DFT results

Formula & Space group & Functional & Result \\
\hline
tetragonal Gd1 O4 V1 & I4$_{1}$/amd & Meep, on r2SCAN with the gap of HSE06 & wire-grid polarisation extinction ratio for 248 nm light 3.5 dB; TM transmittance of the wire-grid polarizer at 248 nm 89 % \\
tetragonal Hf2 Mo1 Si2 & P4/mbm & r2SCAN & formation energy -0.81 eV per atom \\
tetragonal C5 Hf4 Ti1 & I4/m & r2SCAN & volume per atom 12.1 A^3/atom \\
trigonal C1 Sc4 (0001) & P$\bar{3}$m1 & r2SCAN & specific surface energy 1.00 J/m² \\